Computed values

r2SCAN gives the (001) facet of CaAsO3 in P-1 (terminated by O (out of AsO2) over AsO (out of AsO2) and As, from the bulk band edges) a valence band maximum below the vacuum level of 7.89 eV.

r2SCAN+rVV10 gives the (10-1) surface of C10H12FeN6O2PdS4 in P-1 (ending in N (out of CHN) over half a plane of H, half a plane of C, H, C, H (out of CHN), HS and O and, on the other side, ending in H over CN (out of CHN), N, 2 H, half a plane of C, 2 C, half a plane of H, H, C, N, CH (out of CHN) and HS) an average surface energy of the two slab faces of 0.27 J m⁻² and a directionally averaged mean tensile surface stress f of 0.0 N/m.